Simulation summary

compound  symmetry  method  mean atomic volume [Å3/atom]
Ba3ScAl2O8  C2/m  DFT (r2SCAN)  15
HfZn11Al  C2/m  DFT (r2SCAN)  15